germanium vacancy close to the interface between SiO2 and Si0.75Ge0.25(110) strained to the Si lattice constant, 2.6 Å from interface 2 on the Si0.75Ge0.25 side, site with 4 Si neighbors | TASK (remark: one site in one model; includes a wider rearrangement of the stack; the defect moves or rebonds away from this site; not converged with the cell's size; the same calculation in HSE06 missed its lab check) | ε(0/-1) − E_VBM, Si0.75Ge0.25: 0.39 eV
interstitial H near the interface of HfO2/SiO2 on Si0.75Ge0.25(001) strained to Si, 3.7 Å into the Si0.75Ge0.25 from interface 1, the upper (001) face of Si0.75Ge0.25 against SiO2, bonded to 2 Si at charge +1, bonded to 1 Si at charge -1 | HSE06 (remark: one site in one model; this method missed its lab check) | ε(+1/0) − E_VBM, Si0.75Ge0.25: 0.53 eV | distance below the Si0.75Ge0.25 CBM of the Fermi level at which charge states +1 and 0 have equal formation energy: 0.38 eV | trap energy ET − EV for the +1/0 transition, with respect to the a-SiO2 valence band: 4.76 eV | thermodynamic transition level (+1/0), energy below the conduction band minimum of amorphous SiO2: 2.71 eV | trap energy ET − EV for the +1/0 transition, with respect to the a-HfO2 valence band: 4.00 eV | thermodynamic transition level (+1/0), energy below the conduction band minimum of amorphous HfO2: 1.55 eV
N on Si's site near the interface of pseudomorphic Si0.75Ge0.25 on Si(001), distance from interface 1 into the Si0.75Ge0.25: 7.9 Å | TASK (remark: one site in one model; the same calculation in HSE06 missed its lab check) | ε(0/-1) − E_VBM, Si0.75Ge0.25: 0.48 eV